{"compound": "CaInF6", "space_group": "No. 225", "method": "BEEF-vdW", "remark": "doubtful: the average over energy may be far from the value at the Fermi level itself, and can even change the other way", "density of states within about 0.2 eV of the Fermi level [states/eV per atom]": 1.705}
{"compound": "TaMo3S5Te3", "space_group": "No. 156", "method": "r²SCAN+D3(BJ)", "density of states within about 0.4 eV of the Fermi level [states/eV per atom]": 0.212}
{"compound": "TiMo4In", "space_group": "No. 216", "system": "at the lattice parameters of TiFe4In", "method": "DFT-PBEsol", "calculated band gap [eV]": 0.0}
{"compound": "MoRu6Co", "space_group": "No. 35", "system": "ε_[010] = +1.6%, uniaxial", "method": "DFT (r2SCAN)", "longest distance from Ru to its first shell of neighbours [Å]": 2.769, "mean transverse strain [%]": -0.393}